DFT results

Li2In2SiS6 (Cc, #9) was studied in MACE-MPA-0+D3(BJ) (machine-learned potential), where its bulk modulus B_0 equals 35 GPa. Sr4Cr2C (I41/amd, #141) was studied in SevenNet-l3i5 (machine-learned potential) (remark: not the ground state), where its bulk modulus B_0 equals 22 GPa.